When orthorhombic Cu3TeI [No. 25] is calculated with r²SCAN+rVV10, the electron DOS mass is 0.21 m_e, the electron effective mass in the lightest direction is 0.15 m_e, the electron effective mass in the heaviest direction is 0.37 m_e, the CB to CB+1 separation ΔE at the CBM k-point is 2.05 eV, the DOS effective mass m_d* for holes is 1.77 m_e and the smallest principal effective mass of holes is 0.23 m_e.
When trigonal indium sulphide [No. 164] is calculated with DFT (r2SCAN), the electron DOS mass is 0.20 m_e, the electron effective mass in the lightest direction is 0.21 m_e, the electron effective mass in the heaviest direction is 0.21 m_e, the CB to CB+1 separation ΔE at the CBM k-point is 0.87 eV, the r2SCAN DOS effective mass of holes is 7.28 m_e and the smallest principal effective mass of holes is 1.73 m_e.
When monoclinic sodium antimony disulfide [No. 9] is calculated with r²SCAN+rVV10, the electron DOS mass is 1.29 m_e, the electron effective mass in the lightest direction is 0.14 m_e, the electron effective mass in the heaviest direction is 8.20 m_e, the CB to CB+1 separation ΔE at the CBM k-point is 1.75 eV, the DOS effective mass m_d* for holes is 1.29 m_e and the smallest principal effective mass of holes is 0.40 m_e.
We ran DFT (r2SCAN) on orthorhombic rubidium zirconate [No. 36] and found that its electron DOS mass is 0.52 m_e, its electron effective mass in the lightest direction is 0.52 m_e, its electron effective mass in the heaviest direction is 0.53 m_e, its CB to CB+1 separation ΔE at the CBM k-point is 1.75 eV, its DOS effective mass m_d* for holes is 14.35 m_e and its smallest principal effective mass of holes is 18.61 m_e.
When rhombohedral MgLa2GeO6 [No. 148] is calculated with DFT (r2SCAN), the electron DOS mass is 3.10 m_e, the electron effective mass in the lightest direction is 1.91 m_e, the electron effective mass in the heaviest direction is 2.07 m_e, the CB to CB+1 separation ΔE at the CBM k-point is 0.00 eV, the DOS effective mass m_d* for holes is 10.48 m_e and the smallest principal effective mass of holes is 1.27 m_e.
We ran r²SCAN+rVV10 on CsAgTe [P63/mmc] and found that its electron DOS mass is 0.15 m_e, its electron effective mass in the lightest direction is 0.10 m_e, its electron effective mass in the heaviest direction is 0.43 m_e, its CB to CB+1 separation ΔE at the CBM k-point is 0.62 eV, its DOS effective mass m_d* for holes is 0.97 m_e and its smallest principal effective mass of holes is 0.27 m_e.
When Mg3(BO3)2 [Pnnm] is calculated with DFT (r2SCAN), the electron DOS mass is 0.46 m_e, the electron effective mass in the lightest direction is 0.37 m_e, the electron effective mass in the heaviest direction is 0.53 m_e, the CB to CB+1 separation ΔE at the CBM k-point is 0.96 eV, the DOS effective mass m_d* for holes is 7.96 m_e and the smallest principal effective mass of holes is 2.18 m_e.
We ran DFT (r2SCAN) on sulvanite-type copper tantalum sulfide [No. 215] and found that its electron DOS mass is 2.95 m_e, its electron effective mass in the lightest direction is 1.26 m_e, its electron effective mass in the heaviest direction is 1.26 m_e, its CB to CB+1 separation ΔE at the CBM k-point is 0.67 eV, its DOS effective mass m_d* for holes is 2.29 m_e and its smallest principal effective mass of holes is 0.99 m_e.
We ran r²SCAN+rVV10 on trigonal barium silver telluride BaAg2Te2 [No. 164] and found that its electron DOS mass is 0.15 m_e, its electron effective mass in the lightest direction is 0.15 m_e, its electron effective mass in the heaviest direction is 0.19 m_e, its CB to CB+1 separation ΔE at the CBM k-point is 0.38 eV, its DOS effective mass m_d* for holes is 0.80 m_e and its smallest principal effective mass of holes is 0.34 m_e.
When monoclinic rubidium lithium tin oxide RbLiSnO2 [No. 12] is calculated with DFT (r2SCAN), the electron DOS mass is 1.01 m_e, the electron effective mass in the lightest direction is 0.66 m_e, the electron effective mass in the heaviest direction is 2.61 m_e, the CB to CB+1 separation ΔE at the CBM k-point is 1.77 eV, the DOS effective mass m_d* for holes is 4.09 m_e and the smallest principal effective mass of holes is 2.49 m_e.
We ran r²SCAN+rVV10 on monoclinic barium tin sulfide BaSnS2 [No. 14] and found that its electron DOS mass is 2.34 m_e, its electron effective mass in the lightest direction is 0.23 m_e, its electron effective mass in the heaviest direction is 1.65 m_e, its CB to CB+1 separation ΔE at the CBM k-point is 0.24 eV, its DOS effective mass m_d* for holes is 1.66 m_e and its smallest principal effective mass of holes is 0.62 m_e.
When scheelite thorium germanate is calculated with DFT (r2SCAN), the electron DOS mass is 0.71 m_e, the electron effective mass in the lightest direction is 0.69 m_e, the electron effective mass in the heaviest direction is 0.79 m_e, the CB to CB+1 separation ΔE at the CBM k-point is 0.90 eV, the DOS effective mass m_d* for holes is 9.19 m_e and the smallest principal effective mass of holes is 2.75 m_e.
When orthorhombic manganese arsenide MnAs2 [No. 24] is calculated with r²SCAN+rVV10, the electron DOS mass is 0.58 m_e, the electron effective mass in the lightest direction is 0.26 m_e, the electron effective mass in the heaviest direction is 0.98 m_e, the CB to CB+1 separation ΔE at the CBM k-point is 0.39 eV, the DOS effective mass m_d* for holes is 0.76 m_e and the smallest principal effective mass of holes is 0.38 m_e.
When cubic thallous chloride [No. 225] is calculated with DFT (r2SCAN), the electron DOS mass is 0.914 m_e, the electron effective mass in the lightest direction is 0.368 m_e, the electron effective mass in the heaviest direction is 0.368 m_e, the CB to CB+1 separation ΔE at the CBM k-point is 2.47 eV, the DOS effective mass m_d* for holes is 1.237 m_e and the smallest principal effective mass of holes is 0.512 m_e. As measured, TlCl (Pm-3m) has an electron mass of 0.56 m_e (polaron mass, cyclotron resonance) and a hole mass of 0.98 m_e (along perpendicular to [100], polaron mass, X point, perpendicular to 100, cyclotron resonance).
We ran DFT (r2SCAN) on orthorhombic GeIBr [No. 59] and found that its electron DOS mass is 2.59 m_e, its electron effective mass in the lightest direction is 0.07 m_e, its electron effective mass in the heaviest direction is 10.86 m_e, its CB to CB+1 separation ΔE at the CBM k-point is 0.00 eV, its DOS effective mass m_d* for holes is 1.36 m_e and its smallest principal effective mass of holes is 0.20 m_e.
When monoclinic LiPSe2 [No. 9] is calculated with DFT (r2SCAN), the electron DOS mass is 1.22 m_e, the electron effective mass in the lightest direction is 0.19 m_e, the electron effective mass in the heaviest direction is 5.95 m_e, the CB to CB+1 separation ΔE at the CBM k-point is 1.76 eV, the DOS effective mass m_d* for holes is 1.90 m_e and the smallest principal effective mass of holes is 0.64 m_e.